Computed values

According to r2SCAN+rVV10, Mg2In2S5 [R3m] has a nearest-neighbour bond length d(Mg–S) of 2.38 angstrom and a nearest-neighbour bond length d(In–S) of 2.42 angstrom.
According to r2SCAN, CrMnP [Pnma] has a nearest-neighbour bond length d(Mn–P) of 2.23 angstrom and a nearest-neighbour bond length d(Cr–P) of 2.49 angstrom.
According to r2SCAN+rVV10, SmHIBr [R3m] has a nearest-neighbour bond length d(Sm–H) of 2.30 angstrom, a nearest-neighbour bond length d(Sm–Br) of 2.98 angstrom and a nearest-neighbour bond length d(H–I) of 3.14 angstrom.
At the r2SCAN level, Sr2CaPt4Ga3 [P-4m2] shows a nearest-neighbour bond length d(Pt–Ga) of 2.53 angstrom, a nearest-neighbour bond length d(Ca–Pt) of 2.78 angstrom and a nearest-neighbour bond length d(Sr–Pt) of 3.34 angstrom.
At the r2SCAN level, Ni4Pt3 [R3] shows a shortest Ni–Ni distance of 2.56 angstrom and a nearest-neighbour bond length d(Ni–Pt) of 2.56 angstrom.
At the r2SCAN level, WMoFeB2 [Imm2] shows a shortest B–B distance of 1.82 angstrom, a nearest-neighbour bond length d(Fe–B) of 2.10 angstrom, a nearest-neighbour bond length d(Mo–B) of 2.32 angstrom and a nearest-neighbour bond length d(W–B) of 2.32 angstrom.
At the r2SCAN level, Ba2Zn15In2 [R-3m] shows a shortest Zn–Zn distance of 2.67 angstrom, a shortest In–In distance of 2.82 angstrom and a nearest-neighbour bond length d(Ba–In) of 3.26 angstrom.
At the r2SCAN level, LaYPtZn [Amm2] shows a nearest-neighbour bond length d(Pt–Zn) of 2.75 angstrom, a nearest-neighbour bond length d(Y–Zn) of 3.00 angstrom and a nearest-neighbour bond length d(La–Pt) of 3.06 angstrom.